First-principles data

wolframite NiWO<sub>4</sub>; RPBE (remark: the highest of several in any direction); LO phonon at Γ: 812 cm⁻¹
wurtzite GaN (space group P6<sub>3</sub>mc, No. 186); rVV10; isotropic shear modulus: 103 GPa; isotropic Young's modulus: 256 GPa; isotropic Poisson's ratio: 0.243; elastic constant C11: 317 GPa; elastic constant C12: 108 GPa; elastic constant C13: 73.5 GPa [lab value: shear modulus 121 GPa (hexagonal, Voigt average of measured single-crystal stiffnesses), Young's modulus 295 GPa (nanoindentation), Poisson's ratio 0.183 (298 K), C11 390 GPa (wurtzite), C12 145 GPa (298 K), C13 106 GPa (wurtzite, single crystal, bulk)]